crystal  symmetry  system  theory  ¹¹⁹Sn Mössbauer isomer shift [mm/s]
La16Pd15Sb32Sn  I-42m  element: Sn  r²SCAN+rVV10, calibrated  1.73
AgRbSn3  I4mm  element: Sn  r²SCAN+rVV10, calibrated  2.38